According to DFT-LDA, Ge substituting for P (site 1 of 2) in NaP2SbS6 (P21) (1 in 8) has a cell spin magnetic moment of 0.991 Bohr magnetons and a max. atomic spin moment m_s of 0.210 Bohr magnetons.

At the DFT-LDA level, a neutral vanadium-on-P antisite defect in VP2O7 (P1, No. 1) (40-site supercell) shows a cell spin magnetic moment of 4 Bohr magnetons and a max. atomic spin moment m_s of 1.081 Bohr magnetons.

According to HSE12s, Hf substituting for Sr in SrRuO3 (I4/mcm) (1 in 8) has a cell spin magnetic moment of 14 Bohr magnetons and a max. atomic spin moment m_s of 1.193 Bohr magnetons.

According to DFT-LDA, the V_Zr^× defect in ZrSHCl (R3m, No. 160) (28-site supercell) has a cell spin magnetic moment of 0.038 Bohr magnetons and a max. atomic spin moment m_s of 0.002 Bohr magnetons.

According to r2SCAN+rVV10, the v_Sr^× defect (site 1 of 2) in Sr3VN3 (Cmcm, No. 63) (28-site supercell) has a cell spin magnetic moment of 2 Bohr magnetons and a max. atomic spin moment m_s of 0.466 Bohr magnetons.

According to r2SCAN-L, the Fe_B defect in BN (F-43m, No. 216) (1 in every 27 substituted) has a cell spin magnetic moment of 5 Bohr magnetons and a max. atomic spin moment m_s of 3.624 Bohr magnetons.

At the r2SCAN meta-GGA level, a neutral Sr vacancy in BaSr2Ti3O9 (P4/mmm) (30-atom cell) shows a cell spin magnetic moment of 1.997 Bohr magnetons and a max. atomic spin moment m_s of 0.169 Bohr magnetons.

According to DFT (PBEsol), the Sb_Se defect in Na3NbS2Se2 (Fmm2, No. 42) (1 in every 8 substituted) has a cell spin magnetic moment of 1 Bohr magnetons and a max. atomic spin moment m_s of 0.305 Bohr magnetons.

According to DFT (PBEsol), the V_P^× defect (next to 4 Al) in InAl5P6 (C222, No. 21) (24-site supercell) has a cell spin magnetic moment of 0.999 Bohr magnetons and a max. atomic spin moment m_s of 0.057 Bohr magnetons.

At the DFT (PBEsol) level, the I_S defect (site 1 of 3) in wurtzite-stannite Cu2ZnGeS4 (1 in every 16 substituted) (remark: doubtful: the moment doesn't fit the electron count, so bands are partly filled on this k-mesh) shows a cell spin magnetic moment of 0.631 Bohr magnetons and a max. atomic spin moment m_s of 0.098 Bohr magnetons.

At the DFT (PBEsol) level, the Lu_Ba defect in Ba2LaRuO6 (P-1, No. 2) (12.5% Lu substitution) (remark: not the ground state; doubtful) shows a cell spin magnetic moment of 11 Bohr magnetons.

At the DFT-LDA level, the Ir_In defect in cubic InP (F-43m, No. 216) (1 in every 16 substituted) (remark: doubtful: the moment doesn't fit the electron count, so bands are partly filled on this k-mesh) shows a cell spin magnetic moment of 0.624 Bohr magnetons and a max. atomic spin moment m_s of 0.211 Bohr magnetons.